DFT results

r²SCAN run on Mg at the Σ11 (113)[1-10] symmetric tilt grain boundary in fcc Al, substituting for Al 1.3 Å from the boundary plane, one solute atom per 0.93 nm² (remark: this method missed its lab check) finished: segregation energy relative to a substitutional site in bulk Al (negative = favorable segregation) = 0.03 eV